Simulation summary

[PW6B95-D3(BJ)//ωB97X-D3(BJ)] reactant-complex minimum on the gas-phase potential energy surface for the oxidative addition NiCl2 + HI → NiHCl2I, triplet (remark: not checked against measurements): enthalpy relative to the separated reactants at 298 K = -42.7 kJ mol⁻¹
[ωB97M-V//r²SCAN+rVV10] otherwise bare InAs(110) slab with adsorbed ethanethiol, coverage 0.64 per nm², intact (remark: the same calculation in r2SCAN+rVV10 missed its lab check): adsorption energy, defined as E(adsorbate/surface) − E(surface) − E(free adsorbate) = -0.99 eV
[r²SCAN ΔSCF on r²SCAN+rVV10 geometries] clean C54-TiSi2(001), C atom (in C9H24N3Ti; bonded to 3 H and N; C-N 1.47 Å; one of 2 alike) of reacted Ti(NEtMe)4 (split into C9H24N3Ti (on Si and Ti) and C3H8N (on Ti)), coverage 0.64 per nm² (remark: its lab check passed, but had no case like this; the thin slab distorts; the surface is metastable, as it has a lower form; other products may be lower): C 1s core-level binding energy (CLBE, Fermi-level reference, aligned to one measured peak) = 285.45 eV
[one-shot HSE06 on r²SCAN+rVV10 orbitals and geometries] free-standing wurtzite (P6_3mc) ZnO(0001) slab with 7 cation layers, 2×2 cell, with 2 × (OH⁻ added on the positive face and H⁺ added on the negative face), doped with 1 Be for Zn per 36 Å² cell, dopants in the outermost cation layer at the polarization's positive face (remark: not checked against measurements; sensitive to the arrangement of H; the k-mesh can miss a band edge): ionization energy at the positive polar face = 6.28 eV, ionization energy of the negative polar surface = 5.71 eV, electron affinity of the positive polar surface = 3.70 eV, EA (negative polar face) = 3.13 eV, calculated Eg (counting any surface states) = 2.58 eV
[r²SCAN+rVV10] hydroxylated monoclinic HfO2(-111), with 2.3 terminal OH and 2.3 bridging OH per nm², band of the antisymmetric Hf-O stretch of O bonded to three Hf and Ru (mixed with the Hf-O stretch of O bonded to two Hf and Ru; the lower in wavenumber of 2 such; 2 modes per cell) at the reacting site after the step O-H* + RuCp2 → O-Ru(C5H5)* + CpH, 1.3 nm² cell (remark: not checked against measurements; the product may have lower forms): IR intensity per cell with the field normal to the surface = 15 km/mol
[rev-vdW-DF2] atomic hydrogen adsorbed on molybdenum (321) with CH3 preadsorbed at 7.2 per nm², 1.11 nm² cell (remark: the search may have missed a lower arrangement of the layer): q_Bader(ads) = -0.47 e, adsorption-induced work function change = -0.02 eV, highest harmonic vibrational frequency of the adsorbate = 1110 cm^-1
[rev-vdW-DF2] single Bi adatom on clean AlN(10-10) (remark: the same calculation in r2SCAN+rVV10 missed its lab check on barriers; assumes that the spin changes freely along the path): activation energy for adatom hopping along the easiest direction = 0.487 eV, adatom migration barrier for hopping in the second most favorable direction = 1.414 eV
[DFT (r2SCAN)] tetragonal Al3Ru2 in I4/mmm, #139, vacancy-assisted Li migration, on Ru's site, paired with a vacancy of Ru: μ(Li) in the lowest-energy state = 0 μB, ground-state relaxation volume = 1.7 Å^3, shortest Li-Al distance in the lowest-energy state = 2.63 Å, shortest Li-Ru distance in the lowest-energy state = 3.05 Å